First-principles data

TlGaSSe [P3m1], +0.75% biaxial strain in the (0001) plane | PBE+D3(BJ) | strain perpendicular to the (0001) plane: -0.527 %